According to r²SCAN+rVV10, InMe3 adsorbed on GaN(0001), with three Cl for every four top Ga atoms (adsorbed without dissociation, 0.95/nm²) (remark: partly dissociated, with a bond stretched by over 18%; the slab has an unscreened polarization field; a bond of the surface opens) has a shortest In_ads–Cl_surf bond distance of 2.68 Å, a shortest C_ads–Ga_surf bond distance of 1.98 Å and a largest In-C bond length change upon adsorption of 0.440 Å.